First-principles data

Crystal & Symmetry & Case & Method & Remark & Total magnetic moment per cell [μB] & Maximum atom-resolved spin moment [μB] \\
\hline
GeSi2 & P3m1 & As(Si) center (next to 4 Si), site fraction 1/16 & LDA & doubtful: the moment doesn't fit the electron count, so bands are partly filled on this k-mesh & 0.524 & 0.031 \\
TiNbRu2 & Fm-3m & Fe(Ru) center, site fraction 1/16 & PBE & - & 2.229 & 1.977 \\